First-principles data

[DFT-PBEsol] clean Ru(0001), band of the C-H stretch of CH3 bonded to C (the higher in wavenumber of 2 such; one mode per cell) at the reacting site after the step AlMe2(OiPr) → AlMe(OiPr)* + Me*, 1.0 nm² cell (remark: the product may have lower forms): d_avg of the bonds involved in the stretching mode = 1.104 Å
[r²SCAN with semicore states] amorphous In-Ga-Zn oxide (In:Ga:Zn = 2:3:1), O atom (bonded to 3 In and 1 Zn at 1.95 to 2.21 Å), defect-free, quenched sample 4 (remark: such values missed their lab check; a learned potential made the glass): ¹⁷O QCC (C_Q) = -1.28 MHz
[transition-state theory on HSE06-D3(BJ)//r²SCAN+rVV10 with a CCSD(T) cluster correction] amorphous SiO2 with a surface OH density of 4.1 nm⁻², etch step (*O)3SiF + CF2(g) → (*O)2SiF-CF2-*O (CF2 inserting into the Si-O back bond), at a site with one Si that starts bonded to F at 1.58, O at 1.60, O at 1.61 and O at 1.63 Å, whose 1.60 Å bond breaks, 1.45 nm² cell (remark: r2SCAN+rVV10 missed its lab check on barriers; one patch of a glass that a learned potential made; one site of one small amorphous model; the reference surface relaxed to a lower form; the surface is metastable, as it has a lower form): decadic logarithm of the barrier-crossing frequency per vacant site in s⁻¹ from the gas at 1 Torr and 25 °C = -14.0, decadic logarithm of the barrier-crossing frequency per vacant site in s⁻¹ from the gas at 1 Torr and 250 °C = -7.7, decadic logarithm of the barrier-crossing frequency per vacant site in s⁻¹ from the gas at 1 Torr and 600 °C = -4.2
[optB88-vdW//rev-vdW-DF2] decomposition of surface-bound SiCl3F to surface-bound SiCl3 and F on Si-terminated ZrSi2(021) (c < a < b) (remark: the same calculation in rev-vdW-DF2 missed its lab check; a lower path, on which other bonds change too, may exist; DFT didn't follow the whole path): barrier height from the adsorbed reactant to the transition state = 0.69 eV, E_TS − E(gas-phase reactant) = 0.23 eV
[r²SCAN+rVV10 on rescaled r²SCAN geometries] tantalum disilicide (space group P6_222, no. 180), one P atom captured by the Si monovacancy (remark: not checked against measurements): log10 of the vacancy concentration per host atom required to trap 50% of the P at 100 °C = -83.8, log10 of the vacancy concentration per host atom required to trap 50% of the P at 400 °C = -46.8, log10 of the vacancy concentration per host atom required to trap 50% of the P at 800 °C = -29.7
[transition-state theory on rev-vdW-DF2//r²SCAN+rVV10] clean Cu(100), reaction MoCl5 → MoCl4* + Cl* (dissociative adsorption), 1.01 nm² cell (remark: r2SCAN+rVV10 missed its lab check on barriers; the saddle may be that of another motion): log10 k (s⁻¹) for barrier crossing from the adsorbed state, 100 °C = 10.0, log10 k (s⁻¹) for barrier crossing from the adsorbed state, 200 °C = 10.6, log10 k (s⁻¹) for barrier crossing from the adsorbed state, 300 °C = 11.0, log10 k (s⁻¹) for barrier crossing from the adsorbed state, 400 °C = 11.3
[r²SCAN+rVV10] ferroelectric o-phase (Pca21) HfO2 (111) layer between two grounded Ru (0001) contacts, 6 cation planes thick, hcp Ru strained to fit the film, abrupt single-domain model, polarization counted from cubic fluorite, polarized from bottom to top, with one O vacancy just above cation plane 1 from the bottom (by its place in the cubic fluorite), on a site that is fourfold in the bulk, one per 45 Å², neutral cell (remark: not checked against measurements; includes a local reversal of the film's polarization): formation energy of a vacancy with respect to O2 at 0 K, without correction = 5.12 eV
[r²SCAN ΔSCF on HSE06 geometries] a-Al2O3 on a-InGaZn4O7, O atom (bonded to 2 Al at 1.80 to 1.97 Å, 1 Ga at 1.89 Å and 1 Zn at 2.19 Å; 4.6 Å from the defect's centre; 0.4 Å into the amorphous Al2O3 from the interface) at an O vacancy (charge +2; 1.4 Å into the amorphous InGaZn4O7 from the interface) in a stack (remark: atoms' shifts narrowly missed their lab check; one small model of the interface): ΔBE (O 1s, same atom, with defect minus without) = 0.71 eV
[DFT-r2SCAN] interfacial Ni in the Rh(111)/Ta-TaN(0001) coincidence interface (Ta-terminated TaN, WC structure type), one solute atom per 1.00 nm², matched at 16:13 surface cells, rotated by 13.9°, TaN strained by 1.5% and 1.5% (remark: not checked against measurements; an idealized interface, with no sites tried inside the TaN): E_seg at the most favorable segregation site, relative to a substitutional site in bulk Rh (negative if bound) = -0.19 eV
[r²SCAN ΔSCF on r²SCAN+rVV10 geometries] clean Co(0001), Hf atom (bonded to 10 C and 2 Cl, and to 2 Co of the surface) of intact adsorbed HfCp2Cl2, coverage 1.19 per nm² (remark: its lab check passed, but had no case like this; its calibration, in a metal, may not carry over; less sure for a transition metal in a compound): binding energy of the Hf 4f7/2 photoemission line (zero at the Fermi level, calibrated using one measured line) = 16.47 eV
[rev-vdW-DF2//r²SCAN+rVV10] clean Ge(001)-(2×1), reaction Ge2H6(g) → Ge2H5* + H* (dissociative adsorption; Ge2H5 goes to the Sn atom and H to the Ge atom) at neighbouring atoms of two dimers in one row (bare Ge and bare Sn), 2.56 nm² cell (remark: not checked against measurements): adsorption energy prior to reaction, negative for binding = -0.49 eV, product energy referenced to the separated reactants = -1.10 eV
[PW6B95-D3(BJ)//ωB97X-D3(BJ)] reactant complex of the gas-phase ligand exchange Hf(N(CH3)2)4 + Al(CH3)2Cl → Hf(N(CH3)2)3Cl + Al(N(CH3)2)(CH3)2, singlet (remark: not checked against measurements): ΔH(298 K) relative to separated reactants = -137.5 kJ mol⁻¹
[HISS] β-silicon nitride, titanium–hydrogen complex (Ti_Si–H_i), net spin 0 μB at charge +1 and 1 μB at charge 0, in a metastable form at charge 0 (remark: such values missed their lab check): PL FWHM (0 K, electron capture, initial charge +1) = 0.65 eV, free-to-bound emission linewidth at 0 K (hole capture in charge state 0) = 0.64 eV
[DFT-PBEsol] Mg/Mo co-substituted Pca2₁ HfO2 (Mg on 3.12% of cation sites, Mo on 3.12% of cation sites), stress-free, one quasi-random Hf30MgMoO64 cell: ε_r^S (static, mean) = 23.6, ε_11^S (static, a = long axis) = 21.1, clamped static relative permittivity along b = 25.6, static dielectric constant along the polar c axis at fixed strain = 24.2
[DFT (LDA)] P21/c Hf0.5Zr0.5O2 with 3.12% of the cations replaced by Be, charge-balanced by O vacancies at 1.56% site concentration, clamped to the polar phase's (111) plane at 0% biaxial strain, in its own lowest orientation, one quasi-random Zr16Hf15BeO63 cell (remark: not checked against measurements; the monoclinic phase is strongly distorted): energy relative to the polar o-phase (Pca2_1) film = 47.5 meV per formula unit
[HSE06 on r²SCAN geometries] H-doped MgZnO2 (Pmc2₁), 6.25% H_O, 2.6×10²¹ cm⁻³, ordered alloy, periodic array of neutral dopants, site beside 2 Mg and 2 Zn, at the undoped r2SCAN lattice, site symmetry m, no spin-orbit coupling (remark: not checked against measurements; another form is close in energy, and other methods may prefer it): n/N_D = 1
[HSE06 ΔSCF on r²SCAN geometries] amorphous In-Zn mixed oxide with a molar In-to-Zn ratio of 1:1, nearest metal to an H on metal at an O vacancy holding one H (charge -1; with two electrons trapped on metals) (remark: not checked against measurements; a learned potential made the glass; without the cell's charged background, about 0.2 eV higher per unit of positive charge; most sites may ionize in a larger cell; some sites aren't minima in HSE06; most sites are probably less stable than at charge +1): site-averaged In 3d CLS (5 In sites, site BE minus mean In BE in the defect-free film) = -0.01 eV, minimum In 3d core-level binding-energy shift over 5 In sites (relative to the In mean in the defect-free film) = -0.35 eV, highest In 3d core-level shift among 5 In sites, relative to the mean In 3d binding energy of the defect-free film = 0.53 eV, site-averaged Zn 2p CLS (12 Zn sites, site BE minus mean Zn BE in the defect-free film) = 0.13 eV, minimum Zn 2p core-level binding-energy shift over 12 Zn sites (relative to the Zn mean in the defect-free film) = -0.45 eV, highest Zn 2p core-level shift among 12 Zn sites, relative to the mean Zn 2p binding energy of the defect-free film = 0.58 eV
[DFT-r2SCAN] amorphous In-Ga mixed oxide with a molar In-to-Ga ratio of 1:5, O atom (bonded to 3 Ga; 3.44 Å from the defect) at an O vacancy holding one H (charge -1; as H on metal; the missing O was bonded to 1 In and 2 Ga; nearest metals Ga at 1.6 Å, Ga at 2.0 Å, In at 2.2 Å, Ga at 3.3 Å and Ga at 3.3 Å) (remark: such values missed their lab check; a learned potential made the glass; metals trap two of the electrons, and in HSE06 such forms are almost never as stable as charge +1): ¹⁷O QCC (C_Q) = 6.10 MHz, electric field gradient asymmetry parameter = 0.15
[PBEsol on r²SCAN geometries] pentatitanium trisilicide (space group P6_3/mcm, no. 193), magnesium incorporated on the silicon sublattice (Mg_Si) (remark: not checked against measurements): dissolution energy of Mg with elemental bulk Mg and Si as reference states = 3.74 eV
[r²SCAN+rVV10 on rescaled rev-vdW-DF2 geometries] inward diffusion of O at the TiN(100) surface, 1.4 O atoms/nm², from its most stable site on the surface to that up to 2.15 Å deep (remark: not checked against measurements): energy barrier for the entire pathway, neglecting zero-point vibrational energy = 3.58 eV
[RPBE//rev-vdW-DF2] Me-amd adsorbed on Al/Cu-terminated η2-CuAl(001) (axes b < c < a), Me-amd: N,N'-dimethylacetamidinate (remark: the same calculation in rev-vdW-DF2 missed its lab check): formation energy relative to CH4(g), NH3(g) and H2(g) = 3.91 eV
[DFT-r2SCAN] baddeleyite (zirconia), magnesium–titanium complex (Mg_Zr–Ti_Zr), charge 0 (remark: such values missed their lab check): initial-state shift in O 1s core-electron binding energy (ΔCEBE) from its perfect-crystal value, for a single atom 0.7 Å from the defect center = 0.15 eV, initial-state shift in O 1s core-electron binding energy (ΔCEBE) from its perfect-crystal value, for a single atom 2.3 Å from the defect center = 0.13 eV, initial-state O 1s core-level binding-energy shift relative to the perfect crystal (single atom 2.4 Å from the defect center, lower value of the 2 inequivalent sites at that distance) = -0.40 eV, O 1s BE(defective) − BE(pristine), initial state only, single atom, higher-valued of 2 kinds of site at 2.4 Å from the defect centre = 0.16 eV, initial-state shift in O 1s core-electron binding energy (ΔCEBE) from its perfect-crystal value, for a single atom 2.8 Å from the defect center = 1.96 eV, initial-state shift in O 1s core-electron binding energy (ΔCEBE) from its perfect-crystal value, for a single atom 2.9 Å from the defect center = -0.25 eV
[r²SCAN+rVV10//rev-vdW-DF2] the reaction Ta(CH3)3Cl2* → Ta(CH3)3Cl* + Cl* on Al-terminated Al3Ta(110) precovered with 3.6 CH3CH(CH2)CH3 per nm², 1.4 nm² cell (remark: the same calculation in rev-vdW-DF2 missed its lab check on clean surfaces' barriers; the barrier may be too high, as the path starts above the reactants' lowest state; the saddle has no imaginary mode on a rigid slab; the layer rearranges into a higher form than its reference, and a lower one may exist; it binds differently on the clean surface): transition-state energy relative to that on the clean surface, both referenced to the gas phase = 0.73 eV
[RPBE//r²SCAN+rVV10] clean rutile GeO2(110) surface, reaction Ge(acac)4* + 4 H* (on O) → Ge vacancy holding 4 H + Ge(acac)4(g) at a top Ge atom (originally bonded to 5 O), 1.43 nm² cell (remark: not checked against measurements; crowded by its periodic images; sensitive to the slab's thickness): desorption energy of the etching product = -1.75 eV